Calculated properties

We ran r²SCAN on an O atom (bonded to 1 In and 3 Zn at 1.93 to 2.10 Å) in amorphous InGaZnO4 with a low mass density of 5.53 g cm⁻³ (defect-free, melt-quenched sample 3) (remark: such values missed their lab check; a learned potential made the glass) and found that its ¹⁷O quadrupolar coupling constant C_Q is 1.93 MHz and its electric field gradient asymmetry parameter is 0.37.